Calculated properties

| Formula | Space group | Method | Hf 5d projected DOS at the Fermi level (states/eV per Hf atom) | Zr 4d projected DOS at the Fermi level (states/eV per Zr atom) | Cu 3d projected DOS at the Fermi level (states/eV per Cu atom) |
|---|---|---|---|---|---|
| HfZr3Cu2 | P4/mmm | DFT (r2SCAN) | 0.60 | 1.05 | 0.14 |